Simulation summary

manganese tetraboride (No. 71) by r²SCAN -> EFG tensor eigenvalue Vzz for Mn -3.56 ×10²¹ V/m², EFG asymmetry parameter η at the Mn site 0.28, Mn quadrupolar coupling constant CQ (absolute value) 28.4 MHz, maximum manganese nuclear quadrupole resonance (NQR) frequency 8.39 MHz, EFG tensor eigenvalue Vzz for B 0.96 ×10²¹ V/m², EFG asymmetry parameter η at the B site 0.96